First-principles data

LC-ωPBE-D3(BJ)/SMD//B3LYP-D4 gives the aqueous cleavage of the Si-Ge bond of Si(SiH3)2(OH)-GeH3 (a cluster model of SiGe) by OH⁻ (3 further explicit waters, etchant at 1 mol/L, direct path with no adduct) (remark: this method missed its lab check) a reactant-complex free energy at 25 °C, referenced to the free reactants of -12.9 kJ mol⁻¹, a TS1 Gibbs energy minus the sum of the isolated reactant Gibbs energies (Si-O formation, Si-Ge scission, T = 25 °C) of 48.4 kJ mol⁻¹, a ΔG of the intermediate vs. separated reactants (bond broken, new group bound to the center, 25 °C) of 3.1 kJ mol⁻¹, a relative free energy of the second transition structure (H transfer) at 25 °C, with the sum of the isolated reactants set to zero of 14.4 kJ mol⁻¹ and a Gibbs energy ΔG of the post-reactive complex relative to the reactants at infinite separation (25 °C) of -70.3 kJ mol⁻¹.
LC-ωPBE-D3(BJ)/SMD//B3LYP-D4 predicts that the cleavage of the Si–Si bond in the Si cluster model Si(OH)3-SiH3 by aqueous F⁻ (1 further explicit water, etchant at 1 mol/L, associative path) (remark: this method missed its lab check; with so few waters the separated reactants lie too high, so the etchant seems too reactive) has a reactant-complex free energy at 25 °C, referenced to the free reactants of -11.0 kJ mol⁻¹, a ΔG‡(TS1) vs. separated reactants (Si–F formation, 25 °C) of 11.6 kJ mol⁻¹, a Gibbs free energy change for forming the intermediate adduct from the separated reactants at 25 °C of -5.2 kJ mol⁻¹, a relative Gibbs free energy of transition state 2 at 25 °C (Si–Si bond cleavage and H transfer, separated reactants taken as zero) of 20.6 kJ mol⁻¹ and a Gibbs energy ΔG of the post-reactive complex relative to the reactants at infinite separation (25 °C) of -99.7 kJ mol⁻¹.
PBE0-D3(BJ)/SMD//B3LYP-D4 gives the aqueous cleavage of the Si-O bond of Si(CH2Cl)(OH)2-OSiH3 (a cluster model of a low-k film or a silane's monolayer) by OH⁻ (with 3 extra explicit water molecules and 1 M etchant, via an associative route) (remark: this method missed its lab check) a reactant-complex free energy at 25 °C, referenced to the free reactants of -13.7 kJ mol⁻¹, a ΔG_TS1 referenced to the separate reactants (Si–O bond making and H transfer, T = 25 °C) of 45.9 kJ mol⁻¹, a Gibbs free energy change for forming the intermediate adduct from the separated reactants at 25 °C of 14.1 kJ mol⁻¹, a ΔG‡(TS2) with respect to the separated reactants for Si–O bond scission at 25 °C of 34.5 kJ mol⁻¹ and a Gibbs energy ΔG of the post-reactive complex relative to the reactants at infinite separation (25 °C) of -19.2 kJ mol⁻¹.
LC-ωPBE-D3(BJ)/SMD//B3LYP-D4 predicts that the aqueous cleavage of the Si-Si bond of Si(OH)3-SiH2BH3⁻ (a cluster model of boron-doped silicon) by HF (3 further explicit waters, etchant at 1 mol/L, associative path) (remark: this method missed its lab check) has a reactant-complex free energy at 25 °C, referenced to the free reactants of 19.6 kJ mol⁻¹, a ΔG‡(TS1) vs. separated reactants (Si–F formation, 25 °C) of 91.7 kJ mol⁻¹, a Gibbs free energy change for forming the intermediate adduct from the separated reactants at 25 °C of 67.2 kJ mol⁻¹, a free energy of the second transition state (Si–Si bond breaking, 2 hydrogen transfers) with respect to the isolated reactants at 25 °C of 189.6 kJ mol⁻¹ and a Gibbs energy ΔG of the post-reactive complex relative to the reactants at infinite separation (25 °C) of -107.3 kJ mol⁻¹.
ωB97M-V/C-PCM//B3LYP-D4 gives the cleavage of the Ti–O bond by aqueous HF2⁻ in the TiF3-OTi(OH)3 cluster model of TiO2 (1 M etchant, 3 more waters treated explicitly, bond from the metal to the incoming group forms first) (remark: this method missed its lab check; includes the metal's uptake of water; the metal may hold too few waters; forms with a further bridge, which can be much lower, were left out) a reactant-complex free energy at 25 °C, referenced to the free reactants of -42.9 kJ mol⁻¹, a ΔG_TS1 referenced to the separate reactants (Ti–F bond making and H transfer, T = 25 °C) of -15.8 kJ mol⁻¹, a ΔG of the first intermediate (bond unbroken, new non-aqua ligand on the metal) vs. separated reactants at 25 °C of -47.5 kJ mol⁻¹, a G(TS2) − G(separated reactants) for the Ti–F bond-forming and H-transfer step at 25 °C of -43.3 kJ mol⁻¹, a G_rel of intermediate 2 after coordination of a new non-water ligand to the metal and before bond cleavage (25 °C, reference: separated reactants) of -78.4 kJ mol⁻¹ and a G(TS3, H transfer) − G(isolated reactants) at 25 °C of -71.1 kJ mol⁻¹.
LC-ωPBE-D3(BJ)/SMD//B3LYP-D4 predicts that the reaction Si(OH)3-OAl(OH)2(H2O) + H2O assisted by H3PO4 (aqueous Si–O cleavage, Al silicate cluster model) (with 3 extra explicit water molecules and 1 M etchant, via an associative route) (remark: this method missed its lab check; includes the metal's uptake of water; the metal may hold too few waters; forms with a further bridge, which can be much lower, were left out) has a reactant-complex free energy at 25 °C, referenced to the free reactants of -20.7 kJ mol⁻¹, a ΔG‡(TS1) vs. separated reactants (Si–O formation, 25 °C) of 43.0 kJ mol⁻¹, a Gibbs free energy of the first intermediate (adduct) relative to the separated reactants at 25 °C of 39.9 kJ mol⁻¹, a relative Gibbs energy of the adduct INT2 (25 °C, separated reactants as zero) of 48.1 kJ mol⁻¹, a G(TS3, H transfer) − G(isolated reactants) at 25 °C of 48.5 kJ mol⁻¹ and a ΔG(separated reactants → adduct IM3) at 25 °C of 49.3 kJ mol⁻¹.
DLPNO-CCSD(T)/CBS//B3LYP-D4 plus ωB97M-V/SMD solvation gives aqueous-phase Si–O bond scission by HF in the Si model cluster Si(SiH3)3-OH (with 3 extra explicit water molecules and 1 M etchant, via an associative route) (remark: this method missed its lab check) a reactant-complex free energy at 25 °C, referenced to the free reactants of 22.3 kJ mol⁻¹, a relative Gibbs free energy of TS1 (Si-F bond forming and 2 H transfers, 25 °C, separated reactants set to zero) of 85.8 kJ mol⁻¹, a Gibbs free energy change for forming the intermediate adduct from the separated reactants at 25 °C of 82.7 kJ mol⁻¹ and a Gibbs energy ΔG of the post-reactive complex relative to the reactants at infinite separation (25 °C) of 11.5 kJ mol⁻¹.
PBE0-D3(BJ)/SMD//B3LYP-D4 gives the aqueous cleavage of the Si-O bond of SiF3-OAs(OH)2 (a cluster model of arsenic-doped oxide) by acid hydrolysis with H3O⁺ (with 3 extra explicit water molecules and 1 M etchant, via an associative route) (remark: this method missed its lab check; probably too high, as the hydronium must stay beside the bond) a reactant-complex free energy at 25 °C, referenced to the free reactants of 30.2 kJ mol⁻¹, a ΔG‡(TS1) vs. separated reactants (Si–O formation, 25 °C) of 45.8 kJ mol⁻¹, a Gibbs free energy of the first intermediate (adduct) relative to the separated reactants at 25 °C of 37.6 kJ mol⁻¹, a relative free energy of the second transition structure (H transfer) at 25 °C, with the sum of the isolated reactants set to zero of 51.7 kJ mol⁻¹, a relative Gibbs energy of the adduct INT2 (25 °C, separated reactants as zero) of 50.6 kJ mol⁻¹ and a ΔG(separated reactants → adduct IM3) at 25 °C of 41.9 kJ mol⁻¹.
PBE0-D3(BJ)/SMD//B3LYP-D4 gives Si nitride Si-N bond cleavage by OH⁻ (Si(NH2)F2-N(SiH3)2 cluster, aqueous phase) (with 3 extra explicit water molecules and 1 M etchant, via an associative route) (remark: this method missed its lab check) a reactant-complex free energy at 25 °C, referenced to the free reactants of 28.6 kJ mol⁻¹, a ΔG_TS1 referenced to the separate reactants (Si–O bond making and H transfer, T = 25 °C) of 49.9 kJ mol⁻¹, a Gibbs free energy of the first intermediate (adduct) relative to the separated reactants at 25 °C of -43.1 kJ mol⁻¹, a free energy at 25 °C of the second activated complex (2 hydrogen transfers) relative to the sum of the individual reactant free energies of -11.7 kJ mol⁻¹, a relative Gibbs energy of the adduct INT2 (25 °C, separated reactants as zero) of -12.2 kJ mol⁻¹ and a Gibbs free energy change from the separate reactants to transition state 3 (forming the Si–O bond and transferring H) at 25 °C of 17.2 kJ mol⁻¹.
ωB97M-V/SMD//B3LYP-D4 predicts that the aqueous oxidation of the Si-Si bond of SiH(OSiH3)(SiH3)-SiH3 (a cluster model of silicon's native oxide) by HO2⁻ (extra explicit H2O: 3, etchant: 1 mol/L, reaction type: multistep oxidation) (remark: this method missed its lab check) has a reactant-complex free energy at 25 °C, referenced to the free reactants of 23.1 kJ mol⁻¹, a ΔG‡(TS1) vs. separated reactants (Si–O formation, 25 °C) of 27.5 kJ mol⁻¹, a Gibbs free energy change for forming the intermediate adduct from the separated reactants at 25 °C of -6.8 kJ mol⁻¹, a free energy of the second transition state (Si–O bond forming, Si–Si and O–O bonds breaking, hydrogen transfer) with respect to the isolated reactants at 25 °C of 14.6 kJ mol⁻¹ and a Gibbs energy ΔG of the post-reactive complex relative to the reactants at infinite separation (25 °C) of -533.9 kJ mol⁻¹.
r2SCAN-D4/SMD//B3LYP-D4 gives the aqueous cleavage of the Si-O bond of Si(CH3)2(CH2OC(O)(C(CH3)(=CH2)))-OCH2CH3 by acid hydrolysis with H3O⁺ (with 3 extra explicit water molecules and 1 M etchant, via an associative route) (remark: this method missed its lab check) a reactant-complex free energy at 25 °C, referenced to the free reactants of 13.8 kJ mol⁻¹, a ΔG_TS1 referenced to the separate reactants (Si–O bond making and H transfer, T = 25 °C) of 69.1 kJ mol⁻¹, a Gibbs free energy change for forming the intermediate adduct from the separated reactants at 25 °C of 57.3 kJ mol⁻¹, a relative Gibbs energy of TS2 (Si-O cleavage and H transfer, 25 °C, separated reactants = 0) of 65.0 kJ mol⁻¹ and a Gibbs energy ΔG of the post-reactive complex relative to the reactants at infinite separation (25 °C) of 10.3 kJ mol⁻¹.
PBE0-D3(BJ)/SMD//B3LYP-D4 gives wet-chemical oxidation of the Ge-H bond in GeH(GeH3)2-H (cluster model for Ge) with an aqueous H2SO5 solution (3 additional explicit water molecules, 1 M preassociated etchant, single-step oxidation) (remark: this method missed its lab check) a reactant-complex free energy at 25 °C, referenced to the free reactants of 24.0 kJ mol⁻¹, a Gibbs energy at 25 °C of the activated complex (forming Ge···O and H···O, breaking Ge···H and O···O) minus that of the isolated reactants of 90.5 kJ mol⁻¹ and a Gibbs energy ΔG of the post-reactive complex relative to the reactants at infinite separation (25 °C) of -367.6 kJ mol⁻¹.
r2SCAN-D4/SMD//B3LYP-D4 gives the aqueous cleavage of the Si-Si bond of SiH3-SiH3 (a cluster model of silicon) by water (helped by HF) (explicit solvation by 3 extra waters, 1 molar etchant, direct channel, not via an adduct) (remark: this method missed its lab check) a reactant-complex free energy at 25 °C, referenced to the free reactants of 27.5 kJ mol⁻¹, a relative free energy of the TS (Si-O formation, Si-Si cleavage and 5 H transfers, separated reactants = 0, 25 °C) of 133.5 kJ mol⁻¹ and a Gibbs energy ΔG of the post-reactive complex relative to the reactants at infinite separation (25 °C) of -41.3 kJ mol⁻¹.
LC-ωPBE-D3(BJ)/SMD//B3LYP-D4 gives the aqueous oxidation of the Si-Si bond of SiH2(OH)-Si(SiH3)(GeH3)2 (a cluster model of SiGe) by H2O2 (3 further explicit waters, etchant at 1 mol/L, multistep oxidation) (remark: this method missed its lab check) a reactant-complex free energy at 25 °C, referenced to the free reactants of 27.0 kJ mol⁻¹, a Gibbs free energy of the first intermediate (adduct) relative to the separated reactants at 25 °C of 77.9 kJ mol⁻¹, a relative Gibbs energy of the adduct INT2 (25 °C, separated reactants as zero) of 42.7 kJ mol⁻¹, a Gibbs energy of the third transition state relative to the separated reactants (Si-O forms, Si-Si breaks, O-O breaks and H transfer, 25 °C) of 109.8 kJ/mol and a Gibbs energy ΔG of the post-reactive complex relative to the reactants at infinite separation (25 °C) of -468.8 kJ mol⁻¹.
ωB97M-V/C-PCM//B3LYP-D4 gives the aqueous cleavage of the Ge-H bond of Ge(GeH3)2(SiH3)-H (a cluster model of SiGe) by OH⁻ (3 further explicit waters, etchant at 1 mol/L, direct path with no adduct) (remark: this method missed its lab check) a reactant-complex free energy at 25 °C, referenced to the free reactants of 43.9 kJ mol⁻¹, a ΔG of the intermediate vs. separated reactants (bond broken, new group bound to the center, 25 °C) of 121.4 kJ mol⁻¹, a relative free energy of the second transition structure (H transfer) at 25 °C, with the sum of the isolated reactants set to zero of 122.4 kJ mol⁻¹ and a Gibbs energy ΔG of the post-reactive complex relative to the reactants at infinite separation (25 °C) of 27.6 kJ mol⁻¹.
DLPNO-CCSD(T)/CBS//B3LYP-D4 plus ωB97M-V/SMD solvation gives the rupture of the Si–Si bond in SiH(SiH3)2-SiH3 (a cluster representing silicon) by hydrolysis in aqueous medium with HF as promoter (explicit solvation by 3 extra waters, 1 molar etchant, direct channel, not via an adduct) (remark: this method missed its lab check) a reactant-complex free energy at 25 °C, referenced to the free reactants of 32.8 kJ mol⁻¹, a relative free energy of the TS (Si-O formation, Si-Si cleavage and 5 H transfers, separated reactants = 0, 25 °C) of 175.3 kJ mol⁻¹ and a Gibbs energy ΔG of the post-reactive complex relative to the reactants at infinite separation (25 °C) of -15.6 kJ mol⁻¹.
LC-ωPBE-D3(BJ)/SMD//B3LYP-D4 gives the Si–O bond-breaking reaction of HF with the tin silicate cluster Si(OH)3-OSn(OH)3 in water (with 3 extra explicit water molecules and 1 M etchant, via an associative route) (remark: this method missed its lab check; includes the metal's uptake of water; the metal may hold too few waters; forms with a further bridge, which can be much lower, were left out) a reactant-complex free energy at 25 °C, referenced to the free reactants of -40.7 kJ mol⁻¹, a ΔG‡(TS1) vs. separated reactants (Si–F formation, 25 °C) of 23.1 kJ mol⁻¹, a Gibbs free energy change for forming the intermediate adduct from the separated reactants at 25 °C of -31.8 kJ mol⁻¹, a ΔG‡(TS2) with respect to the separated reactants for Si–O bond scission at 25 °C of -11.1 kJ mol⁻¹ and a Gibbs energy ΔG of the post-reactive complex relative to the reactants at infinite separation (25 °C) of -27.4 kJ mol⁻¹.
r2SCAN-D4/SMD//B3LYP-D4 predicts that aqueous Si–N hydrolysis of the Si(NHSiH3)2(OH)-NHSiH3 cluster model of SiN_x with water as the attacking species (3 additional explicit water molecules, pure water, direct pathway without an adduct) (remark: this method missed its lab check) has a reactant-complex free energy at 25 °C, referenced to the free reactants of 11.5 kJ mol⁻¹, a free energy of activation for Si–O bond formation with Si–N bond cleavage and 3 hydrogen transfers at 25 °C, measured from the isolated reactants of 91.6 kJ mol⁻¹ and a Gibbs energy ΔG of the post-reactive complex relative to the reactants at infinite separation (25 °C) of -23.8 kJ mol⁻¹.
ωB97M-V/C-PCM//B3LYP-D4 predicts that Ge–H bond cleavage in the germanium cluster model GeH2(GeH3)-H by HF2⁻ in aqueous solution (explicit solvation by 3 extra waters, 1 molar etchant, direct channel, not via an adduct) (remark: this method missed its lab check) has a reactant-complex free energy at 25 °C, referenced to the free reactants of 40.2 kJ mol⁻¹, a free energy barrier measured from the isolated reactants at 25 °C for forming Ge–F and breaking Ge–H with H transfer of 137.8 kJ mol⁻¹ and a Gibbs energy ΔG of the post-reactive complex relative to the reactants at infinite separation (25 °C) of 19.9 kJ mol⁻¹.
r2SCAN-D4/SMD//B3LYP-D4 predicts that the aqueous oxidation of the Si-C bond of SiF3-CH3 (a cluster model of a low-k organosilicate) by H2O2 (3 further explicit waters, etchant at 1 mol/L, multistep oxidation) (remark: this method missed its lab check) has a reactant-complex free energy at 25 °C, referenced to the free reactants of 27.1 kJ mol⁻¹, a Gibbs free energy change for forming the intermediate adduct from the separated reactants at 25 °C of 41.4 kJ mol⁻¹, a Gibbs energy of the second transition state relative to the separated reactants (C-O forms, Si-C breaks and O-O breaks, 25 °C) of 79.5 kJ/mol and a Gibbs energy ΔG of the post-reactive complex relative to the reactants at infinite separation (25 °C) of -316.1 kJ mol⁻¹.
LC-ωPBE-D3(BJ)/SMD//B3LYP-D4 gives HCl-mediated Si–Ge bond scission in the SiGe model cluster SiH2(GeH3)-GeH3 in water (1 M pre-complexed etchant, +3 explicit H2O, direct reaction, no adduct formed) (remark: this method missed its lab check) a reactant-complex free energy at 25 °C, referenced to the free reactants of 30.1 kJ mol⁻¹, a ΔG of the intermediate vs. separated reactants (bond broken, new group bound to the center, 25 °C) of 120.1 kJ mol⁻¹ and a Gibbs energy ΔG of the post-reactive complex relative to the reactants at infinite separation (25 °C) of -13.8 kJ mol⁻¹.
LC-ωPBE-D3(BJ)/SMD//B3LYP-D4 predicts that the aqueous cleavage of the Hf-O bond of Hf(OH)3-OAl(OH)2(H2O) (a cluster model of doped or mixed HfO2) by water (hydrolysis in pure water, 3 additional explicit water molecules) (remark: this method missed its lab check; includes the metal's uptake of water; the metal may hold too few waters; forms with a further bridge, which can be much lower, were left out) has a reactant-complex free energy at 25 °C, referenced to the free reactants of -79.7 kJ mol⁻¹, an activation free energy ΔG‡ for breaking the Hf-O bond at 25 °C (referenced to infinitely separated reactants) of -17.8 kJ mol⁻¹ and a Gibbs energy ΔG of the post-reactive complex relative to the reactants at infinite separation (25 °C) of -72.9 kJ mol⁻¹.
LC-ωPBE-D3(BJ)/SMD//B3LYP-D4 predicts that the Si–O bond-breaking step in the wet etching of SiO2 (modeled by the Si(OH)F2-OSiH3 cluster) by aqueous HO2⁻ with retention of the etchant's O–O bond (with 3 extra explicit water molecules and 1 M etchant, via an associative route) (remark: this method missed its lab check) has a reactant-complex free energy at 25 °C, referenced to the free reactants of -37.1 kJ mol⁻¹, a ΔG‡(TS1) vs. separated reactants (Si–O formation, 25 °C) of 13.4 kJ mol⁻¹, a Gibbs free energy of the first intermediate (adduct) relative to the separated reactants at 25 °C of -33.4 kJ mol⁻¹, a Gibbs free energy change ΔG on going from the separated reactants to the second TS (Si–O bond formation) at 25 °C of -0.3 kJ mol⁻¹, a relative Gibbs energy of the adduct INT2 (25 °C, separated reactants as zero) of -4.3 kJ mol⁻¹ and a ΔG(TS3, 2 H transfers) vs. separated reactants at 25 °C of 32.3 kJ mol⁻¹.
DLPNO-CCSD(T)/CBS//B3LYP-D4 plus ωB97M-V/SMD solvation gives the aqueous cleavage of the Si-F bond of Si(SiH3)3-F (a cluster model of silicon after a halogen's etch) by OH⁻ (3 further explicit waters, etchant at 1 mol/L, associative path) (remark: this method missed its lab check) a reactant-complex free energy at 25 °C, referenced to the free reactants of 28.2 kJ mol⁻¹, a Gibbs free energy change for forming the intermediate adduct from the separated reactants at 25 °C of -6.9 kJ mol⁻¹, a ΔG‡(TS2) with respect to the separated reactants for Si–F bond scission at 25 °C of 1.1 kJ mol⁻¹ and a Gibbs energy ΔG of the post-reactive complex relative to the reactants at infinite separation (25 °C) of -33.4 kJ mol⁻¹.
DLPNO-CCSD(T)/CBS//B3LYP-D4 plus ωB97M-V/SMD solvation predicts that the wet-etch reaction in which aqueous HF2⁻ cleaves the Si-O bond of Si(OH)3-OPO(OH)2 (a molecular model of phosphosilicate glass) (with 3 extra explicit water molecules and 1 M etchant, via an associative route) (remark: this method missed its lab check) has a reactant-complex free energy at 25 °C, referenced to the free reactants of -13.7 kJ mol⁻¹, a relative Gibbs free energy of TS1 (Si-F bond forming and 2 H transfers, 25 °C, separated reactants set to zero) of 12.3 kJ mol⁻¹, a Gibbs free energy change for forming the intermediate adduct from the separated reactants at 25 °C of -34.6 kJ mol⁻¹, a ΔG‡(TS2) with respect to the separated reactants for Si–O bond scission at 25 °C of -3.4 kJ mol⁻¹ and a Gibbs energy ΔG of the post-reactive complex relative to the reactants at infinite separation (25 °C) of -28.8 kJ mol⁻¹.
LC-ωPBE-D3(BJ)/SMD//B3LYP-D4 gives the H3O⁺-promoted hydrolysis of the Si–N bond of the Si3N4 model cluster Si(OH)3-NHSi(OH)3 in water (with 3 extra explicit water molecules and 1 M etchant, via an associative route) (remark: this method missed its lab check) a reactant-complex free energy at 25 °C, referenced to the free reactants of 21.8 kJ mol⁻¹, a ΔG‡(TS1) vs. separated reactants (Si–O formation, 25 °C) of 44.1 kJ mol⁻¹, a Gibbs free energy change for forming the intermediate adduct from the separated reactants at 25 °C of 27.5 kJ mol⁻¹, a relative Gibbs energy of TS2 (Si-N cleavage and H transfer, 25 °C, separated reactants = 0) of 36.8 kJ mol⁻¹ and a Gibbs energy ΔG of the post-reactive complex relative to the reactants at infinite separation (25 °C) of -32.2 kJ mol⁻¹.
DLPNO-CCSD(T)/CBS//B3LYP-D4 plus ωB97M-V/SMD solvation predicts that the aqueous cleavage of the Si-C bond of Si(OH)3-CH=CH2 (a cluster model of a low-k film, as made or after a plasma) by F⁻ (with 3 extra explicit water molecules and 1 M etchant, via an associative route) (remark: this method missed its lab check) has a reactant-complex free energy at 25 °C, referenced to the free reactants of 21.0 kJ mol⁻¹, a ΔG‡(TS1) vs. separated reactants (Si–F formation, 25 °C) of 57.4 kJ mol⁻¹, a Gibbs free energy change for forming the intermediate adduct from the separated reactants at 25 °C of 40.5 kJ mol⁻¹, a second transition-state free energy at 25 °C for silicon–carbon bond cleavage with 2 hydrogen transfers, referenced to infinitely separated reactants of 145.4 kJ mol⁻¹ and a Gibbs energy ΔG of the post-reactive complex relative to the reactants at infinite separation (25 °C) of -66.1 kJ mol⁻¹.
ωB97M-V/C-PCM//B3LYP-D4 gives hydrolytic cleavage of the silicon–carbon bond in Si(OH)2F-CH2SiH3 (a molecular model for SiC or SiCO) by H3O⁺ in aqueous acid (explicit solvation by 3 extra waters, 1 molar etchant, direct channel, not via an adduct) (remark: this method missed its lab check; probably too high, as the hydronium must stay beside the bond) a reactant-complex free energy at 25 °C, referenced to the free reactants of 36.7 kJ mol⁻¹, a G(TS1) − G(separated reactants) for H transfer at 25 °C of 169.7 kJ mol⁻¹, a ΔG of the pre-cleavage intermediate measured from the separated reactants at 25 °C of 157.9 kJ mol⁻¹ and a Gibbs energy ΔG of the post-reactive complex relative to the reactants at infinite separation (25 °C) of -18.4 kJ mol⁻¹.
ωB97M-V/C-PCM//B3LYP-D4 predicts that the aqueous cleavage of the Si-O bond of Si(OH)2-O in the ring Si(OH)2O(Si(OH)2O)3 (a cluster model of SiO2) by acid hydrolysis with H3O⁺ (with 3 extra explicit water molecules and 1 M etchant, via an associative route) (remark: this method missed its lab check; probably too high, as the hydronium must stay beside the bond) has a reactant-complex free energy at 25 °C, referenced to the free reactants of 16.2 kJ mol⁻¹, a Gibbs free energy of the first intermediate (adduct) relative to the separated reactants at 25 °C of 78.1 kJ mol⁻¹, a relative Gibbs energy of the adduct INT2 (25 °C, separated reactants as zero) of 75.7 kJ mol⁻¹, a Gibbs energy of the third activated complex (breaking of the Si-O bond and transfer of H) minus that of the separated reactants at 25 °C of 81.9 kJ mol⁻¹ and a Gibbs energy ΔG of the post-reactive complex relative to the reactants at infinite separation (25 °C) of 41.5 kJ mol⁻¹.
LC-ωPBE-D3(BJ)/SMD//B3LYP-D4 gives HF-induced Si–Si bond scission in the silicon model cluster Si(SiH3)2(OH)–SiH3 in the aqueous phase (no further explicit waters, etchant at 1 mol/L, direct path with no adduct) (remark: this method missed its lab check) a reactant-complex free energy at 25 °C, referenced to the free reactants of 4.1 kJ mol⁻¹, a Gibbs energy of the transition state relative to the separated reactants (Si-F forms, Si-Si breaks and H transfer, 25 °C) of 165.7 kJ/mol and a Gibbs energy ΔG of the post-reactive complex relative to the reactants at infinite separation (25 °C) of -93.3 kJ mol⁻¹.
PBE0-D3(BJ)/SMD//B3LYP-D4 predicts that Si–Si scission in SiH2(SiH3)-SiH3 (Si cluster model) by HO2⁻ in water without O–O scission (with 3 extra explicit water molecules and 1 M etchant, via an associative route) (remark: this method missed its lab check) has a reactant-complex free energy at 25 °C, referenced to the free reactants of 27.7 kJ mol⁻¹, a ΔG‡(TS1) vs. separated reactants (Si–O formation, 25 °C) of 33.1 kJ mol⁻¹, a Gibbs free energy of the first intermediate (adduct) relative to the separated reactants at 25 °C of 25.1 kJ mol⁻¹, a ΔG of the second intermediate vs. separated reactants (bond broken, new group bound to the center, 25 °C) of 61.6 kJ mol⁻¹ and a Gibbs energy ΔG of the post-reactive complex relative to the reactants at infinite separation (25 °C) of -39.7 kJ mol⁻¹.
DLPNO-CCSD(T)/CBS//B3LYP-D4 plus ωB97M-V/SMD solvation predicts that Si nitride Si-N bond cleavage by HF2⁻ (Si(NH2)2F-NH2 cluster, aqueous phase) (with 3 extra explicit water molecules and 1 M etchant, via an associative route) (remark: this method missed its lab check) has a reactant-complex free energy at 25 °C, referenced to the free reactants of 37.7 kJ mol⁻¹, a ΔG‡(TS1) vs. separated reactants (Si–F formation, 25 °C) of 44.7 kJ mol⁻¹, a Gibbs free energy of the first intermediate (adduct) relative to the separated reactants at 25 °C of -34.8 kJ mol⁻¹, a relative Gibbs energy of the adduct INT2 (25 °C, separated reactants as zero) of -35.6 kJ mol⁻¹, a ΔG‡(TS2) with respect to the separated reactants for Si–N bond scission at 25 °C of -14.9 kJ mol⁻¹ and a Gibbs energy ΔG of the post-reactive complex relative to the reactants at infinite separation (25 °C) of -68.6 kJ mol⁻¹.